| Formula | Space group | Functional | Result |
|---|---|---|---|
| SnBi2Se | #11 | r²SCAN+rVV10 | electron occupation of the 5s subshell per tin atom 1.8; EF-referenced center of mass of the occupied Sn 5s partial DOS -6.55 eV; electron occupation of the 5p subshell per tin atom 1.8; electron occupation of the 6s subshell per bismuth atom 1.9; EF-referenced center of mass of the occupied Bi 6s partial DOS -10.95 eV; electron occupation of the 6p subshell per bismuth atom 3.1 |
| FeCr(PO4)2 | #146 | r²SCAN+U | electron occupation of the 3d subshell per iron atom 5.6; band center ε_3d − E_VBM of occupied Fe states -6.09 eV; electron occupation of the 3d subshell per chromium atom 4.0; band center ε_3d − E_VBM of occupied Cr states -2.79 eV; electron occupation of the 3p subshell per phosphorus atom 1.0; band center ε_3p − E_VBM of occupied P states -5.83 eV |
| Mn2Pd4AlSn | R-3m | r²SCAN | electron occupation of the 3d subshell per manganese atom 5.4; EF-referenced center of mass of the occupied Mn 3d partial DOS -3.36 eV; electron occupation of the 4d subshell per palladium atom 9.4; EF-referenced center of mass of the occupied Pd 4d partial DOS -3.62 eV; electron occupation of the 3p subshell per aluminum atom 2.4; EF-referenced center of mass of the occupied Al 3p partial DOS -3.67 eV |
| C13H15N3O5 | P-1 | r²SCAN+rVV10 | electron occupation of the 2p subshell per carbon atom 2.6; band center ε_2p − E_VBM of occupied C states -5.54 eV; electron occupation of the 1s subshell per hydrogen atom 0.6; band center ε_1s − E_VBM of occupied H states -7.13 eV; electron occupation of the 2p subshell per oxygen atom 4.8; band center ε_2p − E_VBM of occupied O states -4.62 eV |
| Sr2PtGa | R3m | r²SCAN+rVV10 | electron occupation of the 5d subshell per platinum atom 9.2; EF-referenced center of mass of the occupied Pt 5d partial DOS -3.33 eV; electron occupation of the 4s subshell per gallium atom 1.5; EF-referenced center of mass of the occupied Ga 4s partial DOS -6.41 eV; electron occupation of the 4p subshell per gallium atom 2.7; EF-referenced center of mass of the occupied Ga 4p partial DOS -2.49 eV |
| KMnCmWO6 | P21 | r²SCAN+U | electron occupation of the 3p subshell per potassium atom 5.9; band center ε_3p − E_VBM of occupied K states -12.62 eV; electron occupation of the 3d subshell per manganese atom 5.1; band center ε_3d − E_VBM of occupied Mn states -2.34 eV; Cm 6d PDOS per atom integrated over occupied states 1.1; occupied Cm 6d band center relative to the VBM -3.89 eV |
| Sr8Mn2PtN8 | C2/m | r²SCAN | electron occupation of the 3d subshell per manganese atom 5.4; EF-referenced center of mass of the occupied Mn 3d partial DOS -3.06 eV; electron occupation of the 5d subshell per platinum atom 8.7; EF-referenced center of mass of the occupied Pt 5d partial DOS -3.65 eV; electron occupation of the 2p subshell per nitrogen atom 4.5; EF-referenced center of mass of the occupied N 2p partial DOS -3.17 eV |
| Ba2InSn | P21/m | r²SCAN | electron occupation of the 5s subshell per tin atom 1.6; band center ε_5s − E_VBM of occupied Sn states -6.64 eV; electron occupation of the 5p subshell per tin atom 3.7; band center ε_5p − E_VBM of occupied Sn states -1.26 eV |
| BaCuAs | #109 | r²SCAN+rVV10 | electron occupation of the 4p subshell per arsenic atom 4.7; band center ε_4p − E_VBM of occupied As states -2.19 eV |
| GaTa2V2Se8 | #44 | r²SCAN | electron occupation of the 4p subshell per selenium atom 4.5; band center ε_4p − E_VBM of occupied Se states -3.34 eV |
| BaIrIn2 | #63 | r²SCAN | electron occupation of the 5p subshell per indium atom 2.2; EF-referenced center of mass of the occupied In 5p partial DOS -2.72 eV |
| Cu6Zn6Sn | #71 | r²SCAN | electron occupation of the 5p subshell per tin atom 3.5; EF-referenced center of mass of the occupied Sn 5p partial DOS -3.61 eV |
| K2YUTe4 | P2/m | r²SCAN+rVV10 | electron occupation of the 3p subshell per potassium atom 6.0; band center ε_3p − E_VBM of occupied K states -14.94 eV; electron occupation of the 4d subshell per yttrium atom 1.8; electron occupation of the 6d subshell per uranium atom 2.0; electron occupation of the 5f subshell per uranium atom 3.2; band center ε_5f − E_VBM of occupied U states -0.22 eV |
| Cr3Mn2Ga2 | R-3m | r²SCAN | electron occupation of the 3d subshell per chromium atom 5.0; EF-referenced center of mass of the occupied Cr 3d partial DOS -2.31 eV; electron occupation of the 3d subshell per manganese atom 5.6; EF-referenced center of mass of the occupied Mn 3d partial DOS -3.17 eV; electron occupation of the 4s subshell per gallium atom 1.2; EF-referenced center of mass of the occupied Ga 4s partial DOS -7.36 eV |
| Ba(SCN)Cl·H2O | #62 | r²SCAN+rVV10 | electron occupation of the 3p subshell per chlorine atom 5.8; band center ε_3p − E_VBM of occupied Cl states -1.29 eV |
| Na3InPu3Se8 | #166 | r²SCAN+rVV10 | electron occupation of the 5s subshell per indium atom 0.9; EF-referenced center of mass of the occupied In 5s partial DOS -5.94 eV; electron occupation of the 5p subshell per indium atom 1.6; electron occupation of the 6d subshell per plutonium atom 2.1; electron occupation of the 5f subshell per plutonium atom 5.2; EF-referenced center of mass of the occupied Pu 5f partial DOS -1.28 eV |
| Sr4Fe3InO12 | #229 | r²SCAN+U | electron occupation of the 3d subshell per iron atom 5.6; EF-referenced center of mass of the occupied Fe 3d partial DOS -5.89 eV; electron occupation of the 5s subshell per indium atom 0.4; EF-referenced center of mass of the occupied In 5s partial DOS -6.48 eV; electron occupation of the 5p subshell per indium atom 0.7; EF-referenced center of mass of the occupied In 5p partial DOS -4.14 eV |
| La3IrPt2 | C2/m | r²SCAN | electron occupation of the 5d subshell per lanthanum atom 2.1; EF-referenced center of mass of the occupied La 5d partial DOS -2.69 eV; electron occupation of the 4f subshell per lanthanum atom 0.2; EF-referenced center of mass of the occupied La 4f partial DOS -2.53 eV; electron occupation of the 5d subshell per iridium atom 8.0; EF-referenced center of mass of the occupied Ir 5d partial DOS -2.46 eV |
| SrRhTeO6 | #163 | r²SCAN | electron occupation of the 4d subshell per rhodium atom 6.9; band center ε_4d − E_VBM of occupied Rh states -3.18 eV; electron occupation of the 5s subshell per tellurium atom 0.8; band center ε_5s − E_VBM of occupied Te states -10.07 eV; electron occupation of the 5p subshell per tellurium atom 1.2; band center ε_5p − E_VBM of occupied Te states -6.18 eV |
| Ba3Pd7Sn2 | #166 | r²SCAN | electron occupation of the 5p subshell per tin atom 2.9; EF-referenced center of mass of the occupied Sn 5p partial DOS -3.46 eV |
| Rb4CuZn3F12 | #139 | r²SCAN+U | electron occupation of the 2p subshell per fluorine atom 5.8; band center ε_2p − E_VBM of occupied F states -2.91 eV |
| Hf3AgN | #63 | r²SCAN | electron occupation of the 5d subshell per hafnium atom 2.9; EF-referenced center of mass of the occupied Hf 5d partial DOS -2.32 eV; electron occupation of the 4d subshell per silver atom 9.6; EF-referenced center of mass of the occupied Ag 4d partial DOS -5.67 eV; electron occupation of the 2p subshell per nitrogen atom 4.1; EF-referenced center of mass of the occupied N 2p partial DOS -5.40 eV |
| K3ZnMn2F9 | #164 | r²SCAN+U | electron occupation of the 2p subshell per fluorine atom 5.8; band center ε_2p − E_VBM of occupied F states -4.22 eV |
| Cu2GaAlO2(AsO4)2 | P21 | r²SCAN+U | electron occupation of the 3p subshell per aluminum atom 0.7; band center ε_3p − E_VBM of occupied Al states -3.52 eV; electron occupation of the 4s subshell per arsenic atom 0.5; band center ε_4s − E_VBM of occupied As states -8.82 eV; electron occupation of the 4p subshell per arsenic atom 1.2; band center ε_4p − E_VBM of occupied As states -4.92 eV |